{"compound": "hydrogenated amorphous silicon, with 10% H (modelled as H12Si108)", "system": "reaction Si-H + NH3 → Si-NH2 + H2 of one molecule with one Si-H bond, at one 1.5 Å bond picked for a low transition state, with the attacked Si bonded to H at 1.50, Si at 2.32, Si at 2.36 and Si at 2.37 Å, and the leaving H to 1 Si", "method": "rev-vdW-DF2 on r2SCAN+rVV10 geometries", "remark": "the same calculation in r2SCAN+rVV10 missed its lab check on reaction energies; a learned potential made the glass; some cells of the glass have a lower form", "reaction energy ΔE (from the isolated molecule and bare glass, byproduct released as gas, negative if favorable) [eV]": -0.35}
{"compound": "the reaction Al(CH2CHCH2)Cl2* → Al(CH2CHCH2)Cl* + Cl* on Al-terminated Ni2Al3(10-11)", "method": "r2SCAN+rVV10//rev-vdW-DF2", "remark": "this method puts whole depositions too far uphill", "energy change of the surface reaction, each species adsorbed on its own [eV]": -0.48}
{"compound": "Ge(111) with a single hydrogen atom chemisorbed on each first-layer germanium atom", "system": "etch step (*Ge)GeF3 + HF(g) + HF(g) → *GeH + GeF4(g) + HF(g) (HF breaking the last Ge-Ge back bond, with a second HF as the proton's relay; once the site has reacted with 2 HF), lateral cell size: 1.25 nm²", "method": "HSE06-D3(BJ)//r2SCAN+rVV10 with a ωB97M-V cluster correction", "remark": "not checked against measurements; may include the relief of strain in an etched pit; other bonds change too", "reaction energy from separated reactants to adsorbed products [eV]": 0.80}
{"compound": "HCN* dissociation to CN* + H* at the (100) surface of iridium", "method": "RPBE//rev-vdW-DF2", "remark": "not checked against measurements", "energy change of the surface reaction, each species adsorbed on its own [eV]": 0.03}
{"compound": "the reaction HCHO* → CH2* + O* on Rh(111) precovered with 6.0 Cl per nm²", "system": "1.01 nm² cell", "method": "optB88-vdW//rev-vdW-DF2", "remark": "not checked against measurements", "energy change of the surface reaction, each species adsorbed on its own [eV]": 0.20}
{"compound": "La2Si2O7 with an amorphous structure", "system": "reaction La-O + NH3 → La-NH2 + H-O of one molecule with one La-O bond, one representative scissile bond (2.43 Å), attacked La centre bound to 8 O, leaving-group O bound to 1 Si and 2 La at 108° and 157° to the scissile bond", "method": "r2SCAN on r2SCAN+rVV10 geometries", "remark": "the same calculation in r2SCAN+rVV10 missed its lab check on reaction energies; a learned potential made the glass; other bonds change too; the search is unsure in glasses with a metal; includes a lasting rearrangement of the glass", "reaction energy relative to the gas-phase molecule and the pristine glass (negative = exothermic) [eV]": 1.28}
{"compound": "SiBr2I* → SiBrI* + Br* on the Mo/Si-terminated (110) surface of tetragonal MoSi2", "method": "rev-vdW-DF2", "remark": "not checked against measurements", "energy change of the surface reaction, each species adsorbed on its own [eV]": -0.29}
{"compound": "anatase TiO2(001) with a terminal hydroxyl coverage of 4.7 OH/nm²", "system": "reaction O-H* + MgCp2 → O-Mg(C5H5)* + CpH (first ligand exchange), 1.28 nm² simulation cell", "method": "RPBE//r2SCAN+rVV10", "remark": "not checked against measurements", "reaction energy ΔE, separated reactants → separated products [eV]": -0.37, "energy of the separated products relative to the separated reactants, at the best site found [eV]": -0.78, "reaction energy from separated reactants to adsorbed products, before desorption [eV]": 0.04, "desorption energy of the gas-phase product [eV]": -0.41}
{"compound": "OH-terminated amorphous SiO2 (4.1 OH nm⁻²)", "system": "reaction O-H* + O-BF2* → (O)2BF* + HF (later ligand exchange; following O-H* + BF3 → O-BF2* + HF; the grafted B is bonded to one O and one OH of the surface), computational cell spanning 1.45 nm^2", "method": "r2SCAN+rVV10", "remark": "not checked against measurements; one patch of a glass that a learned potential made", "reaction energy ΔE with the products at infinite separation [eV]": 0.87, "ΔE_rxn,sep at the best site found [eV]": 0.68, "energy change to the adsorbed products, before desorption [eV]": 0.38, "E_des of the gas-phase product [eV]": 0.49}
{"compound": "reaction Me-amd* → CH3NC(CH3)NCH2* + H* on Sc/Si-terminated ScSi(010) (axes c < a < b)", "system": "Me-amd: N,N'-dimethylacetamidinate", "method": "r2SCAN+rVV10//rev-vdW-DF2", "remark": "not checked against measurements", "energy change of the surface reaction, each species adsorbed on its own [eV]": 0.49}
{"compound": "Si4O5N2 with an amorphous structure", "system": "reaction Si-O + H2 → Si-H + H-O of one molecule with one Si-O bond, one site selected for a low-lying transition state and product, d(Si–O) = 1.65 Å, ∠Si–O–Si = 91°, attacked Si with 2 O and 2 N neighbors, leaving O with 2 Si", "method": "rev-vdW-DF2 on r2SCAN+rVV10 geometries", "remark": "the same calculation in r2SCAN+rVV10 missed its lab check on reaction energies; a learned potential made the glass", "reaction energy relative to the gas-phase molecule and the pristine glass (negative = exothermic) [eV]": -0.06}
{"compound": "MgCl2(10-14)", "system": "ligand transfer Cl* + Zn(C2H5)2 → C2H5* + ZnCl(C2H5), which hands C2H5 to a top Mg atom (originally bonded to 5 Cl), 1.56 nm² cell", "method": "HSE06-D3(BJ)//r2SCAN+rVV10", "remark": "not checked against measurements; the product has a lower form", "overall reaction energy, separated reactants to separated products [eV]": 1.39, "desorption energy of the volatile product [eV]": 0.97}
{"compound": "reaction SiHC(CH3)(NCH3)2* → Me-amd* + SiH* on Co(0001)", "system": "Me-amd: N,N'-dimethylacetamidinate", "method": "optB88-vdW//rev-vdW-DF2", "remark": "not checked against measurements", "energy change of the surface reaction, each species adsorbed on its own [eV]": -1.68}
{"compound": "hydroxylated h-La2O3(0001) with 10.0 OH/nm²", "system": "reaction O-H* + AlMe3 → O-AlMe2* + CH4 (first ligand exchange), 1.20 nm² simulation cell", "method": "HSE06-D3(BJ)//r2SCAN+rVV10", "remark": "not checked against measurements; other bonds change too", "reaction energy ΔE, separated reactants → separated products [eV]": -3.34, "reaction energy from separated reactants to adsorbed products, before desorption [eV]": -3.60, "desorption energy of the gas-phase product [eV]": 0.25}
{"compound": "reaction H2* → 2 H* on Ru(10-15) precovered with 1.8 chd per nm²", "system": "1.69 nm² cell, chd: 1,3-cyclohexadiene", "method": "optB88-vdW//rev-vdW-DF2", "remark": "not checked against measurements; an adsorbed state may be short-lived; it may split as it lands", "energy change of the surface reaction, each species adsorbed on its own [eV]": -0.68}
{"compound": "Hf2Si2O5N2 with an amorphous structure", "system": "reaction Si-N + HBr → Si-Br + H-N of one molecule with one Si-N bond, at one 1.75 Å bond picked for a low transition state and as typical, with the attacked Si bonded to 2 O and 2 N, and the leaving N to 3 Si at angles of 110° and 120° to the bond", "method": "PBE0-D3(BJ) on r2SCAN+rVV10 geometries", "remark": "the same calculation in r2SCAN+rVV10 missed its lab check on reaction energies; a learned potential made the glass; other bonds change too; the search is unsure in glasses with a metal; the attacked bond doesn't fully break", "reaction energy relative to the gas-phase molecule and the pristine glass (negative = exothermic) [eV]": 0.69}
{"compound": "otherwise bare InN(10-10)", "system": "reaction OH* → O* + H* (decomposition of an adsorbed fragment; the group's H moves to a surface N atom that is three or more bonds from its site, and its O atom bonds to a surface In atom that is two bonds from its site) at two bonded surface atoms (In-OH and N-H), 1.61 nm² simulation cell", "method": "HSE06-D3(BJ)//r2SCAN+rVV10", "remark": "not checked against measurements", "reaction energy [eV]": 0.42, "reaction energy to the product, at the best site found [eV]": -0.02}
{"compound": "the reaction CH3CH* → CH2CH* + H* on Al/Cu-terminated η2-CuAl(001) (axes b < c < a)", "method": "r2SCAN+rVV10//rev-vdW-DF2", "remark": "not checked against measurements", "energy change of the surface reaction, each species adsorbed on its own [eV]": 0.55}
{"compound": "LaAlO3 with an amorphous structure", "system": "reaction Al-O + NH3 → Al-NH2 + H-O of one molecule with one Al-O bond, attack on Al in one AlO4 unit, breaking a representative 1.81 Å bond to O with 2 Al and 2 La neighbors at 94°, 97° and 158° to that bond", "method": "rev-vdW-DF2 on r2SCAN+rVV10 geometries", "remark": "the same calculation in r2SCAN+rVV10 missed its lab check on reaction energies; a learned potential made the glass; other bonds change too; the search is unsure in glasses with a metal; the attacked bond doesn't fully break; the search may have missed a lower form", "reaction energy relative to the gas-phase molecule and the pristine glass (negative = exothermic) [eV]": 2.13}
{"compound": "a-SiCN:H with 21 at.% H (modeled as Si46N32C26H28)", "system": "reaction Si-N + H2 → Si-H + H-N of one molecule with one Si-N bond, for one typical Si–N bond of length 1.81 Å, Si bound to 3 N and 1 C, departing N bound to 3 Si, Si–N–Si angles of 113° and 121° to this bond", "method": "r2SCAN+rVV10", "remark": "this method missed its lab check on reaction energies; the glass is a bond-switching model; other bonds change too; this glass's gap and easiest reactions may be those of defects", "reaction energy relative to the gas-phase molecule and the pristine glass (negative = exothermic) [eV]": 1.04}
{"compound": "Y2Si2O7 with an amorphous structure", "system": "reaction Y-O + NH3 → Y-NH2 + H-O of one molecule with one Y-O bond, single Y–O bond (2.26 Å) chosen for low TS and product energies, attacked Y with 8 O neighbours, leaving O with 1 Si and 2 Y neighbours at angles of 98° and 141° to the bond", "method": "r2SCAN+rVV10", "remark": "this method missed its lab check on reaction energies; a learned potential made the glass; other bonds change too; the search is unsure in glasses with a metal; the attacked bond doesn't fully break", "reaction energy relative to the gas-phase molecule and the pristine glass (negative = exothermic) [eV]": -0.60}
{"compound": "otherwise clean germanium (001)-(2×1) surface", "system": "reaction I* + H* → HI(g) (recombinative desorption) at facing atoms of two dimer rows (Ge-I and Sn-H), 2.56 nm² simulation cell", "method": "HSE06-D3(BJ)//r2SCAN+rVV10", "remark": "not checked against measurements", "reaction energy with products at infinite separation [eV]": 1.64}
{"compound": "CH3N(CH3)CHCH2(ads) → N(CH3)2(ads) + CH2CH(ads) on NiSi(010) (Ni–Si termination, axis order b < a < c)", "method": "RPBE//rev-vdW-DF2", "remark": "not checked against measurements", "energy change of the surface reaction, each species adsorbed on its own [eV]": -0.27}
{"compound": "elementary step SiH4(ads) + Br(ads) → SiH3(ads) + HBr(ads) on Si-terminated NbSi2(10-12) at a precoverage of 6.5 Br nm⁻²", "system": "periodic surface cell of 1.53 square nanometres", "method": "rev-vdW-DF2", "remark": "not checked against measurements; the surface itself rearranges", "energy change of the surface reaction, each species adsorbed on its own [eV]": 0.42}
{"compound": "Ti-terminated TiN(111) surface, free of adsorbates", "system": "etch step SF6(g) → 6 F (each on 3 Ti) + S (on 3 Ti) (SF6 breaking its S-F bond), in-plane supercell area: 0.93 nm2", "method": "rev-vdW-DF2//r2SCAN+rVV10", "remark": "not checked against measurements; r2SCAN+rVV10's magnetism here may be an artefact", "energy change from the separated reactants to the product [eV]": -24.07}
{"compound": "fragmentation of adsorbed WCl6 into adsorbed WCl5 and one chlorine adatom on the Si-terminated (112) face of tetragonal WSi2 with silicon predeposited at an areal density of 14.5 atoms/nm²", "system": "periodic surface cell of 1.24 square nanometres", "method": "optB88-vdW//rev-vdW-DF2", "remark": "this method puts whole depositions too far uphill; the layer rearranges into a lower form than its reference; an adsorbed state may be short-lived; the surface itself rearranges; the search may have missed a lower arrangement of the layer", "energy change of the surface reaction, each species adsorbed on its own [eV]": -1.70}
{"compound": "GeS2 with an amorphous structure", "system": "reaction Ge-S + HCl → Ge-Cl + H-S of one molecule with one Ge-S bond, scission of one 2.14 Å bond chosen for its low-energy product, with 3 S around the attacked germanium and 2 Ge subtending 104° at the leaving sulfur", "method": "PBE0-D3(BJ) on r2SCAN+rVV10 geometries", "remark": "the same calculation in r2SCAN+rVV10 missed its lab check on reaction energies; a learned potential made the glass; the molecule splits at another bond first; the attacked bond doesn't fully break", "reaction energy relative to the gas-phase molecule and the pristine glass (negative = exothermic) [eV]": -0.89}
{"compound": "Y2O3 with an amorphous structure", "system": "reaction Y-O + NH3 → Y-NH2 + H-O of one molecule with one Y-O bond, one representative bond of length 2.44 Å between the attacked Y (bound to 6 O) and the departing O (bound to 4 Y, at 100°, 106° and 142° to the bond)", "method": "rev-vdW-DF2 on r2SCAN+rVV10 geometries", "remark": "the same calculation in r2SCAN+rVV10 missed its lab check on reaction energies; a learned potential made the glass; other bonds change too; the search is unsure in glasses with a metal; the attacked bond doesn't fully break; counted from a lower form of the glass", "reaction energy relative to the gas-phase molecule and the pristine glass (negative = exothermic) [eV]": 0.68}
{"compound": "bond cleavage in N2O* yielding N2* and O* on the (110) facet of Mo after preadsorption of 2.3 C5H4Et per nm²", "system": "periodic surface cell of 1.75 square nanometres", "method": "rev-vdW-DF2", "remark": "not checked against measurements; an adsorbed state may be short-lived; it may split as it lands", "energy change of the surface reaction, each species adsorbed on its own [eV]": -2.74}
{"compound": "dissociation of adsorbed CH2OH into adsorbed CH2 and OH on the (101) surface of θ-CuAl2, Al/Cu-terminated", "method": "RPBE//rev-vdW-DF2", "remark": "not checked against measurements", "energy change of the surface reaction, each species adsorbed on its own [eV]": -1.12}
{"compound": "CCHCHCHC* → CCHCHCC* + H* on Al-precovered Al/Ir-terminated IrAl(110) (15.6 Al/nm²)", "system": "periodic surface cell of 1.02 square nanometres", "method": "optB88-vdW//rev-vdW-DF2", "remark": "not checked against measurements; the surface itself rearranges", "energy change of the surface reaction, each species adsorbed on its own [eV]": 0.71}
{"compound": "amorphous Al2O3 surface with an OH density of 7.2 nm⁻²", "system": "etch step *Al + *OH + HF(g) → *Al-F + H2O(g) (HF turning OH into H2O), in-plane supercell area: 1.11 nm2", "method": "ωB97M-V//r2SCAN+rVV10", "remark": "not checked against measurements; one patch of a glass that a learned potential made; the surface is metastable, as it has a lower form", "E_rxn at the best site found, isolated reactants to isolated products [eV]": -0.70}